* CsAgO (Cmcm): r2SCAN formation energy -0.86 eV per atom
* Ag2AlGaTe4 (P3m1), superlattice with a 1 + 1 repeat: PET-MAD-S 1.6 (machine-learned potential) formation energy -0.29 eV per atom
* cubic Laves phase HfNi2: PBEsol (remark: doubtful: it includes the strain energy of another functional's geometry) formation energy -0.49 eV per atom
* SrPbPI, sheet: PET-MAD-S 1.6 (machine-learned potential) (remark: doubtful: it includes the strain energy of another functional's geometry) formation energy -1.11 eV per atom
* In4AsPSb2 (P222_1), superlattice with a 2 + 2 repeat: PBEsol formation energy -0.10 eV per atom
* Na2BiSbS3Te (Cm), superlattice with a 1 + 1 repeat: MS2 (remark: doubtful: it includes the strain energy of another functional's geometry) formation energy -0.67 eV per atom
* Zr2NiPtGe2 (P-4m2), superlattice with a 2 + 2 repeat: PBEsol formation energy -0.92 eV per atom
* Mg3In3Ge2 (Pm): PET-MAD-S 1.6 (machine-learned potential) formation energy -0.05 eV per atom